Computed values

Ba6GaSb2 (P31m), point defect Vac_Sb^{0}, calculated in a cell of 27 atoms; r²SCAN; density of states within about 0.4 eV of the Fermi level 0.971 states/eV per atom
Ba4Ca4Zn3Cd (Cm); GGA-PBEsol; density of states within about 0.4 eV of the Fermi level 1.029 states/eV per atom; energy of mixing from BaCaZn and BaCaCd in the Cmcm structure 3.777 meV/atom
La4Po3Te (Pm-3m); HSE; density of states within about 0.4 eV of the Fermi level 0.656 states/eV per atom; highest zone-centre vibration of the computed cell 134.8 cm⁻¹; energy of mixing from LaPo and LaTe in the Fm-3m structure 6.011 meV/atom
LaYAl2 (Fm-3m), point defect Pb_Al, 1 out of 16; BEEF-vdW; density of states within about 0.4 eV of the Fermi level 0.513 states/eV per atom
TiAu4 (I4/m), Hf substituting for Au, 4.17% Hf; r²SCAN; density of states within about 0.4 eV of the Fermi level 0.623 states/eV per atom
Ni5Ge3 (P63/mcm), point defect Vac_Ni^{0} (8-fold site), calculated in a cell of 32 atoms; GGA-PBEsol; density of states within about 0.4 eV of the Fermi level 0.423 states/eV per atom
Ti3Ta2NbRu6 (P-3m1); rev-vdW-DF2; density of states within about 0.4 eV of the Fermi level 1.118 states/eV per atom
Y6PSe3S2 (C2/m); OFR2; density of states within about 0.4 eV of the Fermi level 0.389 states/eV per atom
Ti2WNb2C5 (R3m), point defect Vac_C^{0} (next to 3 Nb and 3 Ti), calculated in a cell of 40 atoms; r2SCAN+SOC; density of states within about 0.4 eV of the Fermi level 0.295 states/eV per atom
SnSiGe2 (P3m1), point defect Bi_Sn (next to 4 Ge), dopant: Bi, 25%; LDA; density of states within about 0.4 eV of the Fermi level 0.229 states/eV per atom
Y4Co2Pd (C2/m); vdW-DF-C09; density of states within about 0.4 eV of the Fermi level 0.652 states/eV per atom
Ge2Si3C5, point defect P_Si (site 2 of 3) in a sheet, 1 out of 12; r²SCAN; density of states within about 0.4 eV of the Fermi level 0.102 states/eV per atom
PtZn7 (Fm-3m), point defect Ni_Pt, 1 out of 4; optB88-vdW; density of states within about 0.4 eV of the Fermi level 0.264 states/eV per atom
HfTe4 (P4/mcc); GGA-PBEsol; density of states within about 0.4 eV of the Fermi level 0.301 states/eV per atom; shear modulus (Hill average) 24.66 GPa; Young's modulus (Hill average) 58.00 GPa; elastic constant C11 80.29 GPa; elastic constant C12 16.13 GPa; elastic constant C13 6.88 GPa
Mn4FeNi15 (P4/mmm); optB86b-vdW; density of states within about 0.4 eV of the Fermi level 1.021 states/eV per atom; spin polarisation near the Fermi level 5.38 %; largest spin moment on one atom 3.132 μB
Au4Ag3Bi (Pmma), point defect Au_Ag^{0} (site 1 of 3), calculated in a cell of 32 atoms; r²SCAN (remark: doubtful); density of states within about 0.4 eV of the Fermi level 0.263 states/eV per atom